* AlLi₅F₈ (#212): DFT (r2SCAN) density 2.67 g/cm³, energy above competing phases 4 meV/atom, cohesive energy 4.71 eV/atom
* Ru₄HgNa₃O₁₂ (#146): hybrid DFT (HSE06) density 5.79 g/cm³
* HgTi (#129): DFT (r2SCAN) density 10.95 g/cm³, energy above competing phases 34 meV/atom, cohesive energy 2.66 eV/atom, states at Fermi level 0.43 per eV per atom
* Lu₂BaS₄ (#62): r2SCAN+rVV10 density 5.98 g/cm³, energy above competing phases -90 meV/atom, cohesive energy 5.82 eV/atom [experiment: density = 5.99 g/cm³ (CaFe2O4 type, X-ray density)]
* Fe₇Zn₂O₁₂ (#141): r2SCAN+U density 5.21 g/cm³, energy above competing phases 6 meV/atom
* LuFeB2 (Pnma): DFT (r2SCAN) density 9.45 g/cm³, energy above competing phases 75 meV/atom, cohesive energy 5.85 eV/atom, states at Fermi level 0.28 per eV per atom
* Nb₂Cd₄O₉ (#165): DFT (r2SCAN) density 6.64 g/cm³, energy above competing phases -4 meV/atom, cohesive energy 4.92 eV/atom
* SnNbS2 (R-3m): r2SCAN+rVV10 density 5.44 g/cm³, energy above competing phases 124 meV/atom, cohesive energy 4.99 eV/atom, states at Fermi level 0.41 per eV per atom [experiment: SnNbS2 (P63/mmc): density = 5.51 g/cm³ (X-ray density, X-ray powder diffraction)]
* LiGaS2 (I-42d): r2SCAN+rVV10 density 2.97 g/cm³, energy above competing phases -97 meV/atom, cohesive energy 3.89 eV/atom [experiment: LiGaS2 (Pna21): density = 2.94 g/cm³ (calculated X-ray density)]
* CuSr₂AsTe (#194): DFT (r2SCAN) density 5.27 g/cm³, energy above competing phases 50 meV/atom, cohesive energy 3.86 eV/atom
* Sn₂LiTe₃ (#123): DFT (r2SCAN) density 5.87 g/cm³, energy above competing phases 51 meV/atom, cohesive energy 2.91 eV/atom, states at Fermi level 0.52 per eV per atom
* In₁₄Mg₉GeS₃₂ (#35): DFT (r2SCAN) density 3.90 g/cm³, energy above competing phases 27 meV/atom, cohesive energy 3.67 eV/atom
* MoWO₆ (#2): r2SCAN+U+rVV10 density 6.17 g/cm³, energy above competing phases 6 meV/atom
* Be₁₃Ra (#226): DFT (r2SCAN) density 3.67 g/cm³, energy above competing phases 122 meV/atom, cohesive energy 3.51 eV/atom, states at Fermi level 0.11 per eV per atom
* PtNi₂Co₃ (#2): DFT (r2SCAN) density 11.72 g/cm³, energy above competing phases 55 meV/atom, cohesive energy 4.89 eV/atom, states at Fermi level 0.84 per eV per atom
* LiPd2Ga (P4/mmm): DFT (r2SCAN) density 8.82 g/cm³, energy above competing phases 23 meV/atom, cohesive energy 3.83 eV/atom, states at Fermi level 0.20 per eV per atom
* AuNb₂TaC₂S (#160): DFT (r2SCAN) density 10.40 g/cm³, cohesive energy 6.77 eV/atom, states at Fermi level 0.476 per eV per atom
* CdAg₂GeO₄ (#121): DFT (r2SCAN) density 6.43 g/cm³, energy above competing phases 64 meV/atom, cohesive energy 3.76 eV/atom
* BiPbBaSbO₆ (#146): DFT (r2SCAN) density 8.07 g/cm³, energy above competing phases 35 meV/atom, cohesive energy 4.47 eV/atom
* Bi₃SbS₆ (#11): r2SCAN+D4 density 6.02 g/cm³, energy above competing phases 22 meV/atom
* AlMoSi (#5): DFT (r2SCAN) density 5.90 g/cm³, energy above competing phases 45 meV/atom, cohesive energy 5.01 eV/atom, states at Fermi level 0.58 per eV per atom
* Ba₃Si₂O₅Br₄ (#90): DFT (r2SCAN) density 3.92 g/cm³, energy above competing phases 44 meV/atom, cohesive energy 5.34 eV/atom
* Al₃O₇P (#14): DFT (r2SCAN) density 3.45 g/cm³, energy above competing phases 158 meV/atom, cohesive energy 6.00 eV/atom
* silver tantalate (#34): DFT (r2SCAN) density 8.12 g/cm³, energy above competing phases 93 meV/atom, cohesive energy 5.98 eV/atom [experiment: AgTaO3 (perovskite type): density = 9.244 g/cm³ (X-ray cell volume)]
* antifluorite diberyllium carbide: DFT (r2SCAN) density 2.46 g/cm³, energy above competing phases -273 meV/atom, cohesive energy 5.35 eV/atom [experiment: density = 2.4 g/cm³, cohesive energy = 5.12 eV per atom (cubic, atomization energy from thermochemical data at 298 K)]
* Ti₂Sb₃S₄ (#2): r2SCAN+D4 density 4.37 g/cm³, energy above competing phases 28 meV/atom, states at Fermi level 0.34 per eV per atom
* AlAu₂ReSi (#129): DFT (r2SCAN) density 14.00 g/cm³, energy above competing phases 7 meV/atom, cohesive energy 4.87 eV/atom, states at Fermi level 0.19 per eV per atom
* lutetium oxide hydroxide (#31): DFT (r2SCAN) density 7.94 g/cm³, energy above competing phases 25 meV/atom, cohesive energy 5.90 eV/atom
* CrNiB3 (Cmcm): DFT (r2SCAN) density 6.08 g/cm³, cohesive energy 5.65 eV/atom, states at Fermi level 0.285 per eV per atom
* ScLa₃O (#221): r2SCAN+rVV10 density 5.97 g/cm³, energy above competing phases 55 meV/atom, cohesive energy 5.20 eV/atom, states at Fermi level 0.81 per eV per atom
* Cs2S6O19 (C2/c), no spin: r2SCAN+rVV10 density 2.86 g/cm³, cohesive energy 4.20 eV/atom
* AlRhSb (#216): DFT-PBEsol density 7.45 g/cm³, states at Fermi level 0.39 per eV per atom